Simulation summary

When the (10-11) GST-124 surface (space group R-3m) (11.0 Å film) is calculated with PW91 (remark: doubtful), the density of states within about 0.2 eV of the Fermi level is 0.293 states/eV per atom.